Compound	Space group	Method	Density of states at the Fermi level with spin-orbit coupling [per eV per atom]	SOC-corrected cohesive energy [eV atom⁻¹]
triclinic CoIrNi4	P-1	DFT (r2SCAN)	0.84	4.88